Calculated properties

Within DFT-r2SCAN, N on C's site next to N on C's site in C (space group Fd-3m) (charge 0, D3d symmetry) is found to have a ⟨d(N–C)⟩ over 3 neighbours of the defect's second N atom of 1.445 angstrom, an average distance between one of the two defect N atoms and 3 neighboring C atoms of 1.445 angstrom and a net spin magnetic moment of 0 Bohr magnetons.

Within DFT-r2SCAN, an In atom (bonded to 5 O at 2.10 to 2.31 Å) in amorphous indium gallium zinc oxide with an atomic ratio of In:Ga:Zn = 3:2:1 (defect-free, quenched sample 5) (remark: such values missed their lab check, which had only other elements; a learned potential made the glass) is found to have a C_Q (e²qQ/h) of ¹¹⁵In of -169 MHz and a η (EFG) of 0.58.

Within HSE06 on r²SCAN geometries, an In atom (bonded to 5 O; 3.84 Å from the defect) at an O vacancy (charge +2; the missing O was bonded to 3 In; nearest metals In at 2.3 Å, In at 2.7 Å, In at 2.8 Å, Zn at 2.9 Å and Zn at 3.0 Å) in amorphous In-Zn oxide (In:Zn = 2:1) (remark: such values missed their lab check, which had only other elements; a learned potential made the glass; includes a lasting rearrangement of the glass) is found to have a C_Q (e²qQ/h) of ¹¹⁵In of 358 MHz.

Within DD-PBE0 on HSE06 geometries, a Cu(Zn)-In(Zn) pair in zinc oxide (ZnO) (charge +1, spin 1/2, about C1 symmetry, nucleus: Cu with 4 O at 1.91 to 2.14 Å, part of the defect and with the most spin) (remark: transition-metal guests' couplings missed their lab check; much of the isotropic part may be the PAW potential's error; the orbital term is left out, and may be large) is found to have a Fermi contact contribution to the ⁶³Cu hyperfine coupling of -214 MHz.

A Ga atom (with a share of the trapped electrons; neighbours O at 1.85, 1.86 and 1.90 Å; nearest metal In at 2.60 Å; 3.16 Å from the defect) at interstitial H (charge -1; as a hydroxyl; nearest metals Ga at 2.6 Å, In at 2.7 Å, Ga at 2.8 Å, Ga at 2.9 Å and Ga at 3.2 Å) in indium gallium oxide (amorphous, 1 In per 5 Ga) was studied in LAK on r²SCAN geometries (remark: such values missed their lab check; a learned potential made the glass; metals trap two of the electrons, and in HSE06 such forms are almost never as stable as charge +1; includes a lasting rearrangement of the glass), where its ⁷¹Ga quadrupolar coupling constant C_Q equals -18.0 MHz and its η (EFG) equals 0.81.

the reaction CH3OH* → CH3* + OH* on Ir(211) precovered with 1.6 hfac per nm² (1.82 nm² cell, hfac: hexafluoroacetylacetonate) was studied in harmonic transition-state theory on RPBE//rev-vdW-DF2, where its decadic logarithm of the forward rate coefficient in s⁻¹ at 200 °C equals -3.8, its decadic logarithm of the forward rate coefficient in s⁻¹ at 300 °C equals -0.7, its decadic logarithm of the forward rate coefficient in s⁻¹ at 400 °C equals 1.5 and its log10 of the reverse rate coefficient in s⁻¹ per surface site at 300 °C, for unit coverages of the reacting species equals -6.1.

Within DFT-HSE06, N interstitial defect near the interface between SiO2 and the underlying Si3N4 (1.2 Å into the amorphous SiO2 from interface 1, bonded to 1 N at charge +3, bonded to 3 Si at charge -3) (remark: one site in one model; includes a wider rearrangement of the stack; the defect moves or rebonds away from this site; not converged with the cell's size; its depth differs with its charge; this method missed its lab check) is found to have a defect level (-1/-3) above E_V of a-Si3N4 of 2.75 eV, a thermodynamic transition level (-1/-3), energy below the conduction band minimum of amorphous Si3N4 of 1.69 eV, a defect level (-1/-3) above E_V of a-SiO2 of 5.17 eV and a thermodynamic transition level (-1/-3), energy below the conduction band minimum of amorphous SiO2 of 2.31 eV.

A C atom (in C4H13N2Si; bonded to 3 H and N; C-N 1.49 Å; one of 2 alike) of reacted SiH(NMe2)3 (split into C4H13N2Si (on Ga and N) and C2H6N (on Ga)) on bare (10-10) face of GaN (coverage 1.01 per nm²) was studied in r²SCAN on r²SCAN+rVV10 geometries (remark: other products may be lower), where its Bader charge on C in the ground state equals 0.29 e, its C Bader charge (core-hole state, incl. hole charge) equals -0.80 e, its Bader electron gain ΔN of the adsorbate in response to core ionization (overestimates the transferred charge) equals 0.18 and its range of initial-state C 1s core-level shifts among like atoms (max − min) equals 0.21 eV.

Tc on Ge's site in rutile GeO2 (space group P42/mnm) (in its lowest form at each charge) was studied in DFT-HSE06 (remark: not checked against measurements), where its (+1/0) donor level above the valence band equals 1.32 eV, its ∂(ε(+1/0) − E_VBM)/∂P equals 7 meV/GPa and its d[E_C − ε(+1/0)]/dP equals 46 meV/GPa.

Within DFT (LDA), the antipolar Pbca phase of Hf0.5Zr0.5O2 with La and P substituted on 6.25% and 6.25% of the cation sites, respectively (stress-free, one quasi-random Hf14Zr14La2P2O64 cell) (remark: not checked against measurements) is found to have a pseudocubic lattice parameter, shortest axis of 5.064 angstrom, an intermediate pseudocubic lattice parameter of 5.067 angstrom and a largest of the three pseudocubic cell lengths of 5.198 angstrom.

Within B3LYP-D4/C-PCM, the second intermediate in the aqueous cleavage of the Al-P bond of AlCl2(H2O)-PH2 (a cluster model of AlP) by HBr (3 further explicit waters, etchant at 1 mol/L, its parts already together, a path on which the metal first binds the new group; at this point: with the bond whole and a new group other than water on the metal) is found to have an Al–P distance to the leaving group of 2.527 angstrom, a new Al–Br bond length of 2.592 angstrom and a new bond–leaving group bond angle of 83 °.

Within DFT-r2SCAN, Cu substituted on the Co sublattice at the Si-terminated CoSi2(111) ‖ Ru(0001) coincidence interface (one solute atom per 0.86 nm², matched at 7:13 surface cells, rotated by 5.2°, Ru strained by 2% and 2%) (remark: this method missed its lab check; an idealized interface, with no sites tried inside the Ru; the conductor would break within itself first) is found to have a Rice-Wang embrittlement energy per solute atom, signed negative for embrittlers and positive for cohesion enhancers, solute ending up on the CoSi2 fracture surface of -0.35 eV and a change in ideal work of separation per unit area on solute segregation, solute remaining on the CoSi2 surface of -0.07 J m-2.

A N(O)-N(O) pair in rhombohedral perovskite lanthanum aluminate (charge 0, C1 symmetry, local vibrational mode: the only one found about its light atoms) was studied in HSE06 at r²SCAN's lattice (remark: its lab check passed, but had no case like this), where its ω_harm equals 827 cm^-1.

A random distribution of interstitial oxygen in cubic cobalt monosilicide (CoSi) (space group P2_13) (3.1 per 100 lattice sites, begun with parallel moments, atoms at rest, averaged over directions, two spin channels in parallel) was studied in r²SCAN + Kubo-Greenwood on PBEsol geometries (remark: not checked against measurements; spin mixing could raise it; unreliable and perhaps mostly an artifact, as the method gives even the perfect crystal a sizable resistivity; the host has few or slow carriers, so it may be off severalfold; this functional tends to overestimate metals' moments), where its residual resistivity ρ_0 equals 605 μΩ-cm and its ρ_res/c (c = defect concentration) equals 190 μΩ cm per % of sites.

gaseous PH2Cl (name: chlorophosphine) was studied in binary-encounter-Bethe (BEB) theory on G0W0 levels//ωB97X-D3(BJ) (remark: not checked against measurements), where its total electron ionization cross section at 100 eV equals 7.46 Å², its total electron ionization cross section at 200 eV equals 5.60 Å², its total electron ionization cross section at 500 eV equals 3.14 Å² and its total electron ionization cross section at 1000 eV equals 1.86 Å².

The band of the symmetric Mo-Si stretch of SiH bonded to four Mo (one mode per cell) at the reacting site after the step SiH2* → SiH* + H* (earlier: SiH4 dissociates at its bond to H, then the fragment gives H to the face) on bare Mo(110) (1.1 nm² cell) was studied in DFT-PBEsol (remark: the product may have lower forms), where its d_avg of the bonds involved in the stretching mode equals 2.568 angstrom.

A Si(La)-V(O) pair in A-lanthanum oxide (charge 0, spin 1/2, on the O site with 4 La at a mean 2.39 Å, about Cs symmetry, nucleus: La with 7 O at 2.36 to 2.77 Å, 3.99 Å from the atom with the most spin, mean of 2 alike) was studied in PBEsol on HSE06 geometries (remark: this charge is never the stable one), where its Voronoi spin population of the atom equals 0.004 electrons.

Within DFT-HSE06, a Ti(Hf)-H(i) pair in HZO (HfZrO4) (space group Pc) (polar orthorhombic phase, Hf and Zr in alternate (001) planes, charge 0, spin 1/2, about C1 symmetry, nucleus: O with 1 H at 0.97 Å, 1 Ti at 2.15 Å, 1 Hf at 2.26 Å and 1 Zr at 2.33 Å, 2.15 Å from the atom with the most spin) is found to have a ¹⁷O HFC principal value A_ii (lowest in magnitude) of 0.71 MHz, a principal component of A(¹⁷O) with the second-largest magnitude of 4.23 MHz, an oxygen-17 hyperfine interaction tensor eigenvalue farthest from zero of 4.39 MHz and a core-polarization contribution to the ¹⁷O isotropic hyperfine coupling constant of -0.28 MHz.

Within CCSD(T)//ωB97X-D3(BJ), the gas-phase dissociative electron attachment e⁻ + Pt(MeCp)Me → Pt(MeCp) + CH3⁻ (remark: not checked against measurements; a ground state's spin is unsure) is found to have a thermochemical threshold E_th(0 K) of 2.88 eV.

Within DFT-r2SCAN, H_i in a-In-Hf-Zn-O (In:Hf:Zn = 3:1:2) (charge +1, as a hydroxyl whose O is bonded to Zn at 1.99 Å, Zn at 2.10 Å, In at 2.28 Å, with the next O 1.95 Å from H) (remark: a learned potential made the glass; this method's wavenumbers just missed their lab check) is found to have an O-H stretching frequency in the harmonic approximation of 3548 cm^-1, a length of the O–H bond of 0.976 angstrom and a Bader charge of H of 0.59 e.

An Ir(Cd) center in hexagonal cadmium sulfide was studied in DD-RSH-CAM (remark: spin-orbit coupling matters here, and is left out; less sure for a partly filled d or f shell; a charge may not be stable), where its (+3/+2) triple donor level above the valence band equals 0.18 eV and its (+3/+2) triple donor level below the conduction band equals 2.63 eV.

Within ωB97X-D3(BJ), the transition state of the gas-phase ligand exchange Rh(CH2CHCH2)3 + Al(N(CH3)2)3 → Rh(CH2CHCH2)2(N(CH3)2) + Al(CH2CHCH2)(N(CH3)2)2 (singlet path, step 1 of 2) is found to have a separation of the aluminum and carbon atoms between which the reaction forms a bond of 2.68 angstrom and a MBO(Al–C) for the bond formed during the reaction of 0.35.

Within DFT-r2SCAN, an In atom (neighbours O at 2.05, 2.12, 2.12 and 2.14 Å; nearest metal Ga at 2.97 Å; 1.92 Å from the defect) at an O vacancy with one H 3.2 Å away (charge 0; as H on metal; the missing O was bonded to 2 Ga and 1 Zn; the metals nearest to the vacant site are Ga at 1.8 Å, In at 1.9 Å, Zn at 1.9 Å, Ga at 3.2 Å and Ga at 3.3 Å) in amorphous In-Ga-Zn oxide (In:Ga:Zn = 2:1:1) (remark: a learned potential made the glass; this form is never the stable one in HSE06) is found to have an atomic s spin population ρ_s in the PAW sphere of 0.024 electrons, a spin-up minus spin-down p occupancy of the atom's PAW sphere of 0.034 electrons and a d contribution to the atomic spin moment inside the PAW sphere of 0.016 electrons.

cleavage of iodine from surface-bound SiClI, with SiCl and I both staying adsorbed, on Mo5Si3(110) terminated by silicon was studied in rev-vdW-DF2 (remark: this method missed its lab check), where its transition-state energy relative to the adsorbed reactant equals 0.28 eV.

Within ωB97M-V//ωB97X-D3(BJ), the product complex of the gas-phase ligand exchange MoH3Cl2 + SiH4 → MoH4Cl + SiH3Cl (doublet) (remark: not checked against measurements) is found to have a relative enthalpy ΔH at 298 K (isolated reactants taken as zero) of -8.2 kJ/mol.

Within HSE06 on r²SCAN geometries, an O atom (bonded to 1 In and 2 Ga; 3.28 Å from the defect) at interstitial H (charge -1; as H on metal; nearest metals In at 1.9 Å, In at 2.3 Å, Ga at 3.0 Å, Ga at 3.1 Å and In at 3.2 Å) in indium gallium oxide (amorphous, 2 In per 1 Ga) (remark: such values missed their lab check; a learned potential made the glass; usually not the lowest form at this charge) is found to have a C_Q (e²qQ/h) of ¹⁷O of 6.11 MHz.

Within optB88-vdW//rev-vdW-DF2, the reaction Ti(CH2)(CH3)Cp2* → Ti(CH3)Cp2* + CH2* on Si/Ti-terminated C54-TiSi2(131) (axes a < b < c) (remark: this method puts whole depositions too far uphill; an adsorbate's ring lies on the surface, and has nearly left its metal) is found to have a reaction energy with each species adsorbed separately of -1.14 eV.

Within HSE06-D3(BJ)//r²SCAN+rVV10, the reaction CCTBA → CO* + C11H10Co2O5* (dissociative adsorption) on adsorbate-free monoclinic HfO2(-111) (1.31 nm² cell) (remark: r2SCAN+rVV10 missed its lab check on barriers; a higher saddle may lie on the way; a lower path may exist) is found to have a transition state energy with respect to the isolated reactants of 0.76 eV.

grain-boundary diffusion of Br along the Σ11 (113)[1-10] symmetric tilt boundary of fcc Rh was studied in DFT-PBEsol (remark: the same calculation in r2SCAN missed its lab check), where its segregation energy from the Rh lattice interior, most stable bulk site as reference (negative = stable segregation) equals -0.71 eV.

I interstitial migration in cubic ruthenium aluminide (RuAl) (space group Pm-3m) (at rest I takes a site of Al and pushes that atom out, under 1 bar each of HI and H2, as if the solution stayed dilute and no compound formed) was studied in r²SCAN+rVV10 + harmonic transition-state theory on rescaled r²SCAN geometries and vibrations (remark: not checked against measurements; the lowest interstitial has a host atom off its site, which may take a high barrier to reach; the small cell strains the interstitial, raising its energy; the small cell strains the saddle, raising its energy; reaching this path from the most stable site may cost more), where its log10 P (permeability in atoms/m/s, T = 100 °C) equals -117.6, its log10 P (permeability in atoms/m/s, T = 400 °C) equals -57.6 and its log10 P (permeability in atoms/m/s, T = 800 °C) equals -29.6.

Within ωB97M-V/SMD//B3LYP-D4 with 12 explicit outer waters, the protolytic equilibrium [MoO2(C3H3O4)2(H2O)] ⇌ [MoO2(C3H2O4)(C3H3O4)(H2O)]⁻ + H⁺ in aqueous medium (ligand, in any protonation state: malonate) (remark: this method missed its lab check; the method's mean absolute error on like measurements is 1.6 log units; a species often fell apart among outer waters) is found to have a pKa (25 °C) of 3.4 and a standard Gibbs energy of reaction (Δ_rG°) at 25 °C of 19.4 kJ/mol.

A C(B)-C(B) pair in c-boron nitride (charge -1, spin 1/2, about C1 symmetry, nucleus: B with 4 N at 1.47 to 1.58 Å, 2.86 Å from the atom with the most spin) was studied in r²SCAN on HSE06 geometries (remark: this charge is never the stable one), where its ¹¹B nuclear quadrupole coupling eQV_zz/h equals -0.90 MHz and its Voronoi spin population of the atom equals 0.006 electrons.